Calculated properties

Q: What does one-shot HSE06 on r2SCAN+rVV10 orbitals and geometries give for an unsupported 2-cation-layer (001) slab cleaved from ferroelectric o-HfO2 (Pca21) (bare surfaces, in-plane lattice vectors optimized, as-cleaved areas, polar c-axis, faces assigned from the as-cleaved polarization) (remark: not checked against measurements; the film left that phase as it relaxed, and what it became depends on the search)?
A: The surface excess energy per unit area relative to the parent crystal, averaged over both sides is 0.670 J m-2 and the E − E(bulk monoclinic P21/c) is 619.7 meV per cation.